Calculated properties

DFT (PBE) run on ZnNiC2O6 [R-3] finished: heat of formation = -1.29 eV per atom